gas-phase ion-pair dissociation e⁻ + PF5 → PF4⁺ + F⁻ + e⁻ | r²SCAN-D4//ωB97X-D3(BJ) (remark: not checked against measurements) | thermochemical reaction threshold ΔE(0 K): 9.87 eV
dehydrated a-SiO2 surface carrying free OH groups (1.4 per nm²) alongside strained, exposed Si atoms, C atom (in C5H5; bonded to H and 2 C; one of 4 alike) of reacted MgCp2 (split into C5H5Mg (on O) and C5H5 (on Si)), surface coverage 0.69 nm⁻² | HSE06 ΔSCF on r²SCAN+rVV10 geometries (remark: not checked against measurements; one small patch, and a learned potential made the glass; the surface is metastable, as it has a lower form; other products may be lower) | shift in carbon 1s binding energy from that of carbon bonded to H, 2 C and Mg in gaseous bis(cyclopentadienyl)magnesium: 0.14 eV
SiO2/Si(110), Si atom (bonded to 4 O at 1.57 to 1.74 Å; 2.3 Å from the defect's centre; 2.3 Å into the amorphous SiO2 from the interface) at interstitial H (charge +1; 1.2 Å into the amorphous SiO2 from the interface) in a stack | HSE06 (remark: one small model of the interface) | IAO partial charge on Si in the ground state: 1.84 e
elemental silicon (Si), pair made of a substitutional nitrogen dopant and an oxygen interstitial, charge +1, Cs symmetry, local vibrational mode: the 3rd highest of 3 | r2SCAN | ν_harm(¹⁵N) − ν_harm(¹⁴N) for isotopic substitution of the defect N: -12.6 cm^-1
Rh_Al at the Σ3 (111)[1-10] STGB in CsCl-type RhAl, substituting on the most compressed Al site, one antisite atom per 0.61 nm² | r2SCAN (remark: not checked against measurements) | solute binding energy relative to a substitutional site in bulk RhAl, negative if bound: -0.06 eV
an O vacancy with added F near the interface of amorphous SiO2 on amorphous InGaZnO4, 2.2 Å into the amorphous InGaZnO4 from interface 2 | HISS (remark: one site in one model; shallow levels aren't counted) | charge state stable throughout the band gap of amorphous InGaZnO4: 1 e
C-type yttrium sesquioxide, nitrogen incorporated on the oxygen sublattice, charge -1, C1 symmetry, local vibrational mode: the only one | r2SCAN (remark: its lab check passed, but had no case like this) | ν_harm(¹⁵N) − ν_harm(¹⁴N) for isotopic substitution of the defect N: -14.7 cm^-1
borophosphosilicate glass with three B and two P to 14 Si (modelled as Si28B6P4O75), one H2O molecule, at one cell's bottleneck, in a ring of 8 Si, 2 B, 1 P and 11 O atoms, centred 2.04 Å from the nearest atom of the undisturbed glass, closest contact H to O 1.58 Å | r²SCAN+rVV10 (remark: the glass is a bond-switching model; a lower path may be missing) | hopping distance for the barrier crossing: 4.3 Å | maximum net displacement of a glass atom in the jump over the barrier: 0.5 Å | hopping barrier for that one jump from its shallower minimum, using coarser settings: 0.50 eV | hopping barrier for that one jump from its deeper minimum, using coarser settings: 0.56 eV
4H-SiC (P63mc), Zn on C's site, on the 2b site with 4 Si neighbours at a mean 1.88 Å | r²SCAN with HSE06 band edges (remark: a charge may not be stable; an unsure finite-size correction; the host's gap may be too narrow) | (+4/+3) CTL above the VBM: 0.25 eV | (+4/+3) CTL below the CBM: 2.89 eV
Al(CH3)3F* + RuF4* → Al(CH3)2F* + Ru(CH3)F4* on Ru(0001) | harmonic transition-state theory on optB88-vdW//rev-vdW-DF2 (remark: the same calculation in rev-vdW-DF2 missed its lab check on barriers; a bond is so stretched that an adsorbate may be little more than its pieces; a pose with a barely broken bond is lower; the path may not begin at the reactant's pose; only an estimate, as no saddle converged; a reactant or product has no intact minimum; further bonds break past the saddle) | log10 of the forward rate coefficient in s⁻¹ per surface site at 200 °C, for unit coverages of the reactants: -1.6 | log10 of the forward rate coefficient in s⁻¹ per surface site at 300 °C, for unit coverages of the reactants: 0.9 | log10 of the forward rate coefficient in s⁻¹ per surface site at 400 °C, for unit coverages of the reactants: 2.6
free-standing (111) slab of monoclinic (P21/c) Hf0.5Zr0.5O2 with 5 cation layers, alternating Hf and Zr planes, 4 O per surface per 49 Å² cell replaced by 2 F each | r²SCAN+rVV10 (remark: not checked against measurements) | mean bond length of F bound to 1 cation (at the face with the higher vacuum level): 1.89 Å | mean Bader charge of F bound to 1 cation (at the face with the higher vacuum level): -0.66 e | average bond length d_avg of F coordinated to 2 metal atoms at the surface with higher E_vac: 2.14 Å | mean Bader charge qB of fluorine with 2 cation neighbours at the face where the vacuum level is higher: -0.75 e | average bond length d_avg of F coordinated to 3 metal atoms at the surface with higher E_vac: 2.25 Å | mean Bader charge qB of fluorine with 3 cation neighbours at the face where the vacuum level is higher: -0.77 e
gaseous GeHMe2Cl⁺, doublet, cation of: chlorodimethylgermane | ωB97X-D3(BJ) | Hirshfeld spin population on the terminal H atom bonded to the central Ge: 0.03 | minimum Hirshfeld spin population of an individual coordinated methyl group: 0.05 | maximum Hirshfeld spin population on a single CH3 ligand: 0.65 | Hirshfeld spin on Cl: 0.10
electron-induced dipolar dissociation of gaseous BCl(OH)2 into BCl(OH)⁺ and OH⁻ | PBE0-D3(BJ)//ωB97X-D3(BJ) (remark: not checked against measurements) | thermochemical reaction threshold ΔE(0 K): 11.69 eV
two-atom system of uncharged H and Ga in free space, lowest state found, referenced to the free atoms | scalar-relativistic LDA (remark: not checked against measurements) | interatomic potential at 0.25 Å: 414.3 eV | interatomic potential at 0.3 Å: 267.4 eV | interatomic potential at 0.35 Å: 180.1 eV | interatomic potential at 0.4 Å: 126.1 eV | interatomic potential at 0.45 Å: 91.33 eV | interatomic potential at 0.5 Å: 67.93 eV
individual Kr atom on a suspended, defect-free hexagonal bilayer SiO2 membrane | transition-state theory on RPBE-D3(0) on r²SCAN+rVV10 geometries (remark: not checked against measurements; rough, by a factor of ten or more; no tunnelling) | log10(k/s⁻¹) for crossing the permeation barrier, per pore, from the gas at 1 bar and 25 °C: -32.2 | log10(k/s⁻¹) for crossing the permeation barrier, per pore, from the gas at 1 bar and 400 °C: -11.1
gaseous IrH2F2⁻, singlet, anion of: difluorodihydridoiridium | B2GP-PLYP-D3(BJ)//ωB97X-D3(BJ) | Eel(S = 1) − Eel(S = 0): 0.49 eV
monoclinic zirconium(IV) oxide, mercury incorporated on the zirconium sublattice, total magnetic moment 0 μB for q = +2 and 1 μB for q = +1 | HSE06 (remark: such energies were too low in their lab check) | vertical transition energy for radiative electron capture, initial charge state +2: 3.52 eV
clean m-HfO2(001), etch step CH2F2(g) → CH2F (on 1 Hf and 1 O) + F (on 2 Hf) (CH2F2 breaking its C-F bond), surface unit cell of 1.06 nm² | r²SCAN+rVV10 (remark: the surface is metastable, as it has a lower form) | zero-point energy contribution to the activation energy from the adsorbed state: -0.08 eV | ZPE correction to the transition-state energy (vs. separated reactants): -0.05 eV | zero-point energy correction to the pre-reaction adsorption energy: 0.04 eV | ΔE_ZPE for the reaction, from isolated reactants to product: 0.04 eV
rutile MgF2 (P42/mnm), Si on F's site | HSE06 (remark: a charge may not be stable; a further charge may be stable) | q_min (lowest stable charge state): -3 e
gas-phase dissociative electron attachment e⁻ + Ge(OMe)3 → Ge(OMe)2 + OCH3⁻ | CCSD(T)//ωB97X-D3(BJ) (remark: not checked against measurements) | thermochemical reaction threshold ΔE(0 K): 0.01 eV
gas-phase reaction Ir(MeCp)(chd) + HF → IrF(chd) + MeCpH, chd: 1,3-cyclohexadiene | transition-state theory on CCSD(T)//PBE0-D3(BJ) (remark: not checked against measurements; the saddle lies below the separated products; the barrier from the reactants' complex may be much higher) | log10 of the rate per molecule in s⁻¹ at a co-reactant partial pressure of 100 Pa and 200 °C: -13.6 | log10 of the rate per molecule in s⁻¹ at a co-reactant partial pressure of 100 Pa and 300 °C: -10.7 | log10 of the rate per molecule in s⁻¹ at a co-reactant partial pressure of 100 Pa and 400 °C: -8.7
SiBr2* → SiBr* + Br* on the Si-terminated (10-11) surface of hexagonal MoSi2 | harmonic transition-state theory on RPBE//rev-vdW-DF2 (remark: the surface itself rearranges) | log₁₀(k_−1/s⁻¹), reverse step, per site with θ = 1 for each reacting adsorbate, T = 300 °C: 6.5
amorphous In-Ga oxide (In:Ga = 1:2), O atom (bonded to 2 In and 1 Ga; 3.55 Å from the defect) at an O vacancy holding one H (charge -1; as H on metal; the missing O was bonded to 4 In; nearest metals In at 2.0 Å, In at 2.1 Å, In at 2.2 Å, In at 2.8 Å and Ga at 3.3 Å) | r2SCAN (remark: not checked against measurements; a learned potential made the glass; metals trap two of the electrons, and in HSE06 such forms are almost never as stable as charge +1; without the cell's charged background, about 0.2 eV higher per unit of positive charge; with the core hole its sign may differ) | initial-state ΔBE(O 1s) vs. the O mean in the defect-free film: -0.39 eV | O 1s BE shift (initial state only, same atom, defective minus pristine): -0.47 eV
polar orthorhombic (Pca21) Hf0.5Zr0.5O2 with Sc on 18.8% of the cation sites and compensating vacancies on 4.69% of the O sites, stress-free, one quasi-random Hf13Zr13Sc6O61 cell | r2SCAN (remark: not checked against measurements; the polar phase is strongly distorted; a more distorted form of the stress-free polar phase is lower) | tr(ε∞)/3: 4.76